NH₄ICl₂ (#113) by r²SCAN+D4 => Vzz(I) 180.19 10²¹ V/m², iodine quadrupole asymmetry parameter 0.02, highest ¹²⁷I NQR frequency 899.2 MHz